First-principles data

Crystal & Space group & Functional & Remark & Nb3Se2–Nb3S2 mixing energy (I4/mmm endmembers as reference) [meV/atom] \\
\hline
Nb3SSe & Cmcm, #63 & r2SCAN+D3(BJ) & doubtful & 5.365 \\